Computed values

When SrCo$_{2}$Al$_{9}$ in P6/mmm is calculated with DFT-LDA, the DOS near E$_{F}$ (about ±0.4 eV) is 0.204 states/eV per atom.

When WSn2PtS8 in P2/m is calculated with SCAN+rVV10, the DOS near E$_{F}$ (about ±0.4 eV) is 0.223 states/eV per atom.

When MnNiGe$_{4}$ in P4/mmm is calculated with SCAN (remark: doubtful: it includes the strain energy of another functional's geometry), the ΔH$_{f}$ is 0.0 eV per atom.

We ran HISS on VCo$_{5}$Al$_{2}$ in R$\bar{3}$m (remark: doubtful: the run may have ended in a false, metastable or unconverged electronic or spin state) and found that its net magnetic moment μ is 0.4 μ_B/atom.

We ran HSE on Be$_{3}$HgTe$_{4}$ in P$\bar{4}$3m and found that its elastic constant C$_{44}$ is 37.54 GPa, its Poisson's ratio from the Hill-averaged bulk and shear moduli is 0.265, its polycrystalline longitudinal sound velocity is 3.987 km/s, its transverse sound velocity v$_{t}$ of the polycrystalline aggregate is 2.255 km/s and its elastic-constant Debye temperature T$_{D}$ is 254.2 K.

We ran GGA-PBEsol on Mg$_{4}$ZnSeTe$_{4}$ in Cm and found that its cell volume per atom is 31 Å³ per atom.

When HgMoO$_{4}$ in I4$_{1}$/a is calculated with vdW-DF, the effective mass of electrons is 0.56 m_e.

When VRuCo$_{2}$ in P4/mmm is calculated with r²SCAN, the elastic-constant Debye temperature T$_{D}$ is 573.1 K.

We ran HSE on LaSc$_{4}$Ga$_{5}$ in P4/mmm and found that its calculated bandgap is 0.0 eV.

When Hf$_{2}$PtNiSi$_{2}$ in R3m is calculated with PET-OMat-S (machine-learned potential), the elastic constant C$_{44}$ is 79.77 GPa, the Poisson's ratio from the Hill-averaged bulk and shear moduli is 0.282, the polycrystalline longitudinal sound velocity is 4.995 km/s, the transverse sound velocity v$_{t}$ of the polycrystalline aggregate is 2.753 km/s and the elastic-constant Debye temperature T$_{D}$ is 352.2 K.

We ran PET-OMAD-S (machine-learned potential) on SnCd$_{4}$S$_{2}$Te$_{3}$ in I4mm and found that its ΔH$_{f}$ is -0.3 eV per atom.

We ran DFT-LDA on HgSbP in R3m and found that its ΔH$_{f}$ is 0.2 eV per atom.

We ran r²SCAN on Sn$_{2}$Si$_{5}$C in I$\bar{4}$ (under biaxial strain of +2.4% in the (001) plane) and found that its lattice strain perpendicular to the (001) planes is -2.191 %.

When V$_{2}$NbIr$_{3}$ in P4/mmm is calculated with vdW-DF-C09, the DOS near E$_{F}$ (about ±0.2 eV) is 1.006 states/eV per atom.

We ran HSE on ZnWN2 in P63mc (at 20 GPa) and found that its calculated bandgap is 0.6 eV.

When NbSn$_{2}$Se$_{2}$S$_{4}$ in C2/m (under biaxial strain of +0.75% in the (001) plane) is calculated with HSE06+D3(BJ), the cell volume per atom is 22 Å³ per atom.

We ran PET-MAD-S 1.6 (machine-learned potential) on Sc$_{3}$InGa$_{2}$Al$_{4}$As$_{10}$ in C2 (remark: without LO-TO splitting) and found that its highest-frequency Γ mode without LO–TO splitting is 380 1/cm.

When NaS$_{2}$TaO$_{7}$ in Cmcm is calculated with r2SCAN+D3(BJ), the ΔH$_{f}$ is -2.0 eV per atom.

We ran GGA-PBEsol on Y$_{2}$AuMg in Fm$\bar{3}$m and found that its ΔH$_{f}$ is -0.4 eV per atom.

We ran MS0 on AsS2 in Pa-3 (remark: doubtful: it includes the strain energy of another functional's geometry) and found that its ΔH$_{f}$ is 0.3 eV per atom.

When Fe$_{3}$Co in Immm (under biaxial strain of +4.5% in the (010) plane) is calculated with BEEF-vdW, the calculated bandgap is 0.0 eV.

We ran r2SCAN+D3(BJ) on C$_{14}$H$_{4}$S$_{12}$ in P$\bar{1}$ (at p = 4 GPa) and found that its first-shell C bond distance (max.) is 1.352 Å and its volume change is -15.61 %.

When YVO4 in I41/amd is calculated with GGA-PBEsol, the ΔH$_{f}$ is -3.1 eV per atom.

We ran DFT-LDA on ordered Cd$_{0.5}$Zn$_{0.5}$S in P3m1 (under biaxial strain of -1% in the (0001) plane) and found that its calculated smallest direct gap is 1.422 eV.